Computed values

vacuum-separated Hf0.5Zr0.5O2 (011) slab containing 8 cation planes and constructed from the antipolar orthorhombic structure (space group Pbca), 6 H2O adsorbed on each side of the slab per 73 Å² cell, Hf and Zr on alternating planes, indexed to a 10.0 × 5.2 × 5.1 Å bulk cell; LDA on r2SCAN+rVV10 geometries (remark: not checked against measurements); energy relative to the bulk monoclinic (P21/c) phase and free H2O at 0 K: -112.3 meV per cation; energy of the crystal that it was cut from relative to the bulk monoclinic (P21/c) phase: 26.8 meV per cation